formula  space group  case  theory  remark  result
CO2  P6222  at 12 GPa  HSE06 hybrid DFT  -  calculated smallest direct gap 8.864 eV
monoclinic TaNbO₅  C2/m, monoclinic  -  DFT (PBE)  -  formation energy -2.77 eV per atom
cubic tungsten phosphide  F4̄3m, cubic  -  TPSS  doubtful: it includes the strain energy of another functional's geometry  energy relative to the WC type structure 1084 meV/atom
monoclinic ordered Hf₀.₅Zr₀.₅Cl₄  P2, monoclinic  -0.75% (001) biaxial strain  PBE+D3(BJ)  -  energy relative to the unstrained cell 0.549 meV/atom; mean in-plane stress, positive in tension -0.275 GPa